Calculated properties

According to DFT-HSE06, C on O's site next to S on O's site in monoclinic HfO2 (space group P21/c) (charge -1, spin 1/2, on the O site with 4 Hf at a mean 2.20 Å and the O site with 3 Hf at a mean 2.08 Å, about C1 symmetry, nucleus: Hf with 6 O at 2.08 to 2.31 Å and 1 C at 2.17 Å, 2.17 Å from the atom with the most spin) (remark: this charge is never the stable one) has a Voronoi spin population of the atom of 0.092 electrons, an atomic s spin population ρs (PAW sphere) of 0.005 electrons, a net p-electron spin within the atom's projector augmented-wave sphere of 0.008 electrons and an atomic d spin population ρd (PAW sphere) of 0.074 electrons. At the DD-PBE0 on HSE06 geometries level, Si on Hf's site next to Sr on Hf's site in HfZrO4 (space group Pc) (polar orthorhombic phase, Hf and Zr in alternate (001) planes, charge -1, spin 1/2, about C1 symmetry, nucleus: Hf with 7 O at 2.07 to 2.21 Å, 2.14 Å from the atom with the most spin) (remark: this charge is never the stable one) shows a Voronoi spin population of the atom of -0.008 electrons. At the PBEsol on HSE06 geometries level, a pair made of a substitutional Cl impurity at the C site and a substitutional vanadium impurity at the Si site in 4H-carborundum (4H polytype, charge 0, spin 1, on the quasi-cubic site of C and the quasi-cubic site of Si, about Cs symmetry, nucleus: Si with 4 C at 1.84 to 1.93 Å, 2.7 Å from the atom with the most spin, mean of 2 alike) shows a Voronoi spin population of the atom of 0.025 electrons. At the DFT-HSE06 level, a pair made of S on a lattice site and S on a lattice site in diamond cubic elemental silicon (charge +1, spin 1/2, about D3d symmetry, nucleus: Si with 1 S at 2.30 Å and 3 Si at 2.33 to 2.36 Å, with the most spin, mean of 6 alike) (remark: probably depends on the cell's size; sensitive to the k-mesh) shows a Voronoi spin population of the atom of 0.050 electrons, an atomic s spin population ρs (PAW sphere) of 0.002 electrons, a net p-electron spin within the atom's projector augmented-wave sphere of 0.015 electrons and an atomic d spin population ρd (PAW sphere) of 0.001 electrons. At the DD-PBE0 on HSE06 geometries level, a substitutional Si impurity at the La site in A-lanthanum(III) oxide (charge 0, spin 1/2, about Cs symmetry, nucleus: La with 7 O at 2.35 to 2.74 Å, 8.64 Å from the atom with the most spin) (remark: this charge is never the stable one; probably depends on the cell's size) shows a Voronoi spin population of the atom of 0.003 electrons. At the DD-PBE0 on HSE06 geometries level, a pair made of a substitutional O impurity at the As site and H at an interstitial site in zinc-blende gallium(III) arsenide (space group F-43m, cubic) (charge +1, spin 1/2, about Cs symmetry, nucleus: Ga with 4 As at 2.45 Å, 3.93 Å from the atom with the most spin, mean of 2 alike) (remark: this charge is never the stable one) shows a Voronoi spin population of the atom of 0.022 electrons.